Simulation summary

According to rev-vdW-DF2, CH2CH2I adsorbed on the Ir(111) surface precovered with 7.8 × 10^14 Cl atoms/cm² (supercell area of 1.03 nm²) (remark: the search may have missed a lower arrangement of the layer) has a shortest C-Ir distance (adsorbate C, surface Ir) of 2.16 angstrom, a longest intra-adsorbate C-H bond length of 1.10 angstrom, an internal C-C bond length of the adsorbate of 1.50 angstrom and a d_C–I of the adsorbed species of 2.20 angstrom.